DFT results

compound	system	method	remark	vertical level above valence band of 4H-SiC (charge 0 to -1) [eV]	relaxation energy after the vertical transition (charge 0 to -1) [eV]	vertical level above valence band of 4H-SiC (charge -1 to 0) [eV]	relaxation energy after the vertical transition (charge -1 to 0) [eV]	mass-weighted displacement ΔQ between the charge states (0/-1) [amu^½ Å]
silicon vacancy close to the interface between a SiO2 overlayer and 4H-SiC(1-100)	at a depth of 3.7 Å in the 4H-SiC from interface 1, site bound to 4 C	HSE06	one site in one model; the defect moves or rebonds away from this site; this method missed its lab check; includes rebonding	3.01	0.93	1.06	1.02	10.0